Computed values

compound & symmetry & system & functional & remark & energy relative to the P3m1 structure [meV/atom] \\
\hline
BiPbAu & F-43m & - & WC & doubtful: it includes the strain energy of another functional's geometry & -49.35 \\
4H-ZnS & P63mc & started as P63mc & optPBE-vdW & - & 1.74 \\
zinc-blende MgS & - & - & PBEsol & - & 2.31 \\
rock-salt CdS & Fm-3m & - & LDA & - & 14.88 \\